{"compound": "C32H22O2", "space_group": "P21/c", "system": "at 2 GPa", "method": "SCC-DFTB+LJ (tight binding)", "remark": "doubtful", "hole conductivity effective mass (directional harmonic mean) [m0]": 3.368}
{"compound": "ordered Cd0.8Zn0.2Se0.2Te0.8", "space_group": "Cm", "method": "r2SCAN", "hole conductivity effective mass (directional harmonic mean) [m0]": 0.224, "G_VRH [GPa]": 16.03, "Hill Young's modulus EH [GPa]": 42.85, "Poisson's ratio from the Hill-averaged bulk and shear moduli": 0.337, "aggregate compressional wave velocity VP [km s⁻¹]": 3.394}
{"compound": "SiC", "space_group": "P3m1", "system": "-2% isotropic strain within the (11-20) plane", "method": "revTPSS", "hole conductivity effective mass (directional harmonic mean) [m0]": 0.566, "experiment": "unstrained SiC (6H, P63mc): hole mass 1 m_e"}
{"compound": "KAuSe", "space_group": "Cmcm", "method": "r2SCAN", "hole conductivity effective mass (directional harmonic mean) [m0]": 0.809}